First-principles data

compound & symmetry & theory & magnetic moment [μB per atom] \\
\hline
monoclinic Gd(OH)2Cl·H2O & P2_1/m & r²SCAN+rVV10 & 0.00 \\
C40 chromium disilicide & - & DFT (r2SCAN) & 0.00 \\
monoclinic Co1 Mg5 O6 & C2/m & PBE+U & 0.00 \\
tetragonal Ni1 Se1 Ta8 & P4/nmm & r²SCAN+rVV10 & 0.00 \\